Crystal; Symmetry; Case; Method; Remark; Result; experimental value
AlCu2InS4; I-42m, #121; -; PET-OMAD-S (machine-learned potential); without LO-TO splitting; top zone-centre optical mode 444 cm⁻¹; -
Al5P2Sb3; R3m; on the lattice of Ga5P2Sb3; rev-vdW-DF2; -; calculated min. direct gap 0.374 eV; -
Br6NbV; I4/mmm, #139; -; PBEsol; -; "ρ_calc 3.955 g/cm3; avg. NN distance r_NN 2.532 Å; a-axis length 7.186 Å; cell length c 10.13 Å; average Br-site bond length (2 nearest neighbors) 2.538 Å"; -
Hf2InN; R3m, #160; -; PBEsol; -; "N(E) within ~0.2 eV of E_F 0.377 states/eV per atom; average Fermi velocity 4.595 10⁵ m/s; Hill shear modulus 94.47 GPa; Young's modulus E in the Hill approximation 235.5 GPa; stiffness matrix element C11 286.7 GPa; stiffness matrix element C12 74.82 GPa"; -
Bi3CsMg4; P4/mmm, #123; -; HSE03; -; cell volume per atom 34.1 Å³ per atom; -
ordered In0.75Al0.25P; R3m, #160; sheared by +1.5% between the [11-20] and [0001] axes; PBEsol; -; lowest q = 0 optical phonon frequency ν_opt (minus sign if imaginary) 44.05 cm⁻¹; -
ordered Al0.75In0.25As; P-43m, #215; -; GFN1-xTB (tight binding); -; cell volume per atom 22.6 Å³ per atom; -
Co2CuNb; Fm-3m, #225; using the NbCo2Al cell parameters; PBEsol; -; "N(E) within ~0.2 eV of E_F 0.423 states/eV per atom; average Fermi velocity 3.250 10⁵ m/s; highest spin magnetic moment among all atomic sites 0.000 Bohr magnetons"; -
Ti5Zr; P-62m; on the lattice of Ti5Ta; r2SCAN+rVV10; -; N(E) within ~0.2 eV of E_F 0.953 states/eV per atom; -
Ag3Al2Zn3; P-62m, #189; -; PBEsol; without LO-TO splitting; top zone-centre optical mode 271 cm⁻¹; -
Li2LuSe4Y; P2/m, #10; using the Li2LaYSe4 cell parameters; DD-PBE0; -; calculated min. direct gap 2.845 eV; -
Ag3As2O8Sc; C2/m, #12; P = 2 GPa; HSE06; -; "distance from scandium to the furthest atom in its first coordination sphere 2.107 Å; volumetric strain -2.096 %"; -
CdHgSb4S8; C2/m; -; r2SCAN+rVV10; -; formation energy -0.42 eV/atom; -
spinel nickel germanate; -; P = 4 GPa; HSE06; -; highest spin magnetic moment among all atomic sites 1.735 Bohr magnetons; Ni2GeO4 (spinel, Fd-3m) at ambient pressure: ordered moment = 2.2 μB (for Ni, neutron diffraction)
HfPd; P21/m, #11; -; LDA (VWN); -; calculated bandgap energy 0.00 eV; -
Sr4CuAu; P4/mmm; -; HISS; -; calculated bandgap energy 0.00 eV; -
HfSe2Te2V; P-3m1, #164; -; r2SCAN+rVV10; doubtful: it includes the strain energy of another functional's geometry; formation energy -0.83 eV/atom; -
AlNbO4; P2/c; -; PBEsol; -; formation energy -2.88 eV/atom; -
AgAl2O3I; Cm; -; WC; -; N(E) within ~0.2 eV of E_F 0.076 states/eV per atom; -
HgIn2O6Zn2; R3m, #160; -; PBEsol; -; cell volume per atom 13.6 Å³ per atom; -
B1 cesium bromide; -; -; SCAN+rVV10; -; cell volume per atom 47.1 Å³ per atom; -
SrNiTeO6; P312; +2.4% biaxial strain in the (0001) plane; PBEsol; -; cell volume per atom 13.5 Å³ per atom; -
Tl4As3Bi; P-43m; -; PBEsol; -; cell volume per atom 32.7 Å³ per atom; -
TiRh2Zn; Pmmm; -; optB86b-vdW; -; formation energy -0.74 eV/atom; -